DFT results

Within DFT-r2SCAN, monoclinic Ag2 Ge1 Se1 Te2 (space group Cc, #9) is found to have a bulk modulus of 28 GPa.
monoclinic Bi4 Sb3 Te1 (space group Pm, #6) was studied in DFT-r2SCAN, where its width of the hyperbolic range of photon energy equals 0.00 eV, its chroma C* equals 0.0, its lightness L* equals 96, its redness a* equals 0.00, its yellowness b* equals 0.0 and its least plasma energy over polarisations equals 4.76 eV.